Simulation summary

monoclinic TiNb5C6 (space group C2/m, monoclinic), neutral vacancy on the C sublattice (V_C) by r2SCAN with the RPA's correction -> RPA-corrected carbon vacancy formation energy 0.35 eV